{"formula": "CuAu3Ga2", "sg": "Pmmn", "xc": "r2SCAN meta-GGA", "E_f [eV/atom]": -0.12}
{"formula": "Hf₂Ni₆Al", "sg": "P3̄m1", "xc": "r2SCAN meta-GGA", "ρλ figure of merit along the worst transport axis [×10⁻¹⁶ Ω m²]": 18.3}
{"formula": "CdHF", "sg": "Fmmm", "xc": "r²SCAN+rVV10", "effective mass of electrons [m_0]": 0.19}
{"formula": "FeRuRh₆", "sg": "P4/mmm", "xc": "r2SCAN meta-GGA", "relative change in magnetic moment per unit volumetric strain, (dM/M)/(dV/V)": 0.75, "modulus of hydrostatic compression [GPa]": 267}
{"formula": "Ga₂SnSb", "sg": "I4̄2d", "xc": "r²SCAN+rVV10", "average interband ε₂ between 800 and 2500 nm": 13}
{"formula": "Ca₅AgZn₄", "sg": "P4/mmm", "xc": "r2SCAN meta-GGA", "optical absorption per unit volume of a small spherical particle in water between 400 and 700 nm [μm²/μm³]": 36, "optical absorption per unit volume of a small spherical particle in water between 700 and 1350 nm [μm²/μm³]": 5.1}
{"formula": "Sr₂InO₃F", "sg": "P4/nmm", "xc": "r²SCAN shifted to the HSE06 gap", "refractive index in the long-wavelength limit": 1.78, "clamped-ion dielectric permittivity ε(∞)": 3.18, "RI at 589 nm": 1.81, "zero-frequency electronic birefringence Δn(0)": 0.001, "birefringence at 589 nm": 0.001, "Abbe number V_d": 38}
{"formula": "C₉H₁₄BrCl₃", "sg": "P1̄", "xc": "r²SCAN+rVV10", "first-neighbor distance r(C–H) [Å]": 1.09, "C–C nearest-neighbor distance [Å]": 1.51, "first-neighbor distance r(C–Cl) [Å]": 1.79, "first-neighbor distance r(C–Br) [Å]": 2.01}